WC gives 2H-SiC (P63mc) (started as wurtzite) (remark: doubtful: it includes the strain energy of another functional's geometry) a ΔE relative to P63mc of 3.34 meV/atom.